Compound; Method; Remark; Result
amorphous Al65Si35 oxynitride with 18% N; r²SCAN+rVV10; a learned potential made the glass; "density 2.981 g/cm³; Young's modulus 149 GPa; mean coordination of the cations 4.36; mean bond length 1.778 Å; formation energy -2.71 eV/atom"
a-As2Se3; a learned potential; -; "density 4.254 g/cm³; number density 33.12 atoms/nm³; mean coordination 2.407"
a-S-As-Ge (15 at.% As and 6 at.% Ge, balance S); r²SCAN+rVV10; a learned potential made the glass; "density 2.511 g/cm³; Young's modulus 12.1 GPa; mean coordination 2.27; mean bond length 2.184 Å; formation energy -0.0414 eV/atom"
amorphous tin indium aluminum zinc oxide (In/(Sn+In+Al+Zn) = 0.27, Al/(Sn+In+Al+Zn) = 0.16, Zn/(Sn+In+Al+Zn) = 0.11); r²SCAN+rVV10; a learned potential made the glass; "density 6.182 g/cm³; Young's modulus 123 GPa; mean coordination of the cations 5.49; mean bond length 2.054 Å; formation energy -1.97 eV/atom"
a-SiYAlON (22.8 at.% Si, 11.6 at.% Y, 5.6 at.% Al, 37.2 at.% O and 22.8 at.% N); a learned potential; -; "density 3.587 g/cm³; number density 78.89 atoms/nm³; mean coordination of the cations 4.787"
a-AlLaON (26.7 at.% Al, 17.8 at.% La, 32.7 at.% O and 22.7 at.% N); r²SCAN+rVV10; a learned potential made the glass; "density 4.771 g/cm³; Young's modulus 107 GPa; mean coordination of the cations 4.96; mean bond length 2.187 Å; formation energy -2.55 eV/atom"
amorphous hafnium tantalum germanium oxide (Ta/(Hf+Ta+Ge) = 0.37, Ge/(Hf+Ta+Ge) = 0.22); r²SCAN+rVV10; a learned potential made the glass; "density 7.494 g/cm³; Young's modulus 103 GPa; mean coordination of the cations 5.61; mean bond length 1.998 Å; formation energy -3.01 eV/atom"
amorphous hafnium niobium aluminum oxide (Nb/(Hf+Nb+Al) = 0.18, Al/(Hf+Nb+Al) = 0.09); r²SCAN+rVV10; a learned potential made the glass; "density 8.160 g/cm³; Young's modulus 138 GPa; mean coordination of the cations 6.24; mean bond length 2.068 Å; formation energy -3.51 eV/atom"
amorphous Sn72Mg28 oxide; r²SCAN+rVV10; a learned potential made the glass; "density 5.816 g/cm³; Young's modulus 132 GPa; mean coordination of the cations 5.60; mean bond length 2.060 Å; formation energy -2.01 eV/atom"
Fe-Zr-Co-Si amorphous alloy (14 at.% Zr, 9 at.% Co and 6 at.% Si, balance Fe); r²SCAN; a learned potential made the glass; "density 7.404 g/cm³; mean coordination 12.6; mean bond length 2.671 Å; formation energy -0.00813 eV/atom"
a-Se-As-Ge (42 at.% As and 13 at.% Ge, balance Se); r²SCAN+rVV10; a learned potential made the glass; "density 4.455 g/cm³; Young's modulus 17.5 GPa; mean coordination 2.68; mean bond length 2.435 Å; formation energy -0.0491 eV/atom"
a-ZrLaON (28.3 at.% Zr, 7.5 at.% La, 57.2 at.% O and 7.1 at.% N); r²SCAN+rVV10; a learned potential made the glass; "density 5.672 g/cm³; Young's modulus 123 GPa; mean coordination of the cations 6.40; mean bond length 2.224 Å; formation energy -3.45 eV/atom"
amorphous tantalum silicon zirconium oxide (Si/(Ta+Si+Zr) = 0.15, Zr/(Ta+Si+Zr) = 0.11); r²SCAN+rVV10; a learned potential made the glass; "density 6.517 g/cm³; Young's modulus 89.1 GPa; mean coordination of the cations 5.42; mean bond length 1.932 Å; formation energy -3.06 eV/atom"
amorphous hafnium lanthanum titanium aluminum oxide (La/(Hf+La+Ti+Al) = 0.25, Ti/(Hf+La+Ti+Al) = 0.25, Al/(Hf+La+Ti+Al) = 0.1); r²SCAN+rVV10; a learned potential made the glass; "density 6.717 g/cm³; Young's modulus 117 GPa; mean coordination of the cations 6.19; mean bond length 2.164 Å; formation energy -3.62 eV/atom"
a-Te-Sb-Ga (25 at.% Sb and 11 at.% Ga, balance Te); r²SCAN+rVV10; a learned potential made the glass; "density 5.666 g/cm³; Young's modulus 20.9 GPa; mean coordination 2.75; mean bond length 2.813 Å; formation energy -0.0730 eV/atom"
Fe-Co-Ni-P amorphous alloy (22 at.% Co, 19 at.% Ni and 11 at.% P, balance Fe); r²SCAN; a learned potential made the glass; "density 7.823 g/cm³; mean coordination 12.4; mean bond length 2.537 Å; formation energy -0.0576 eV/atom"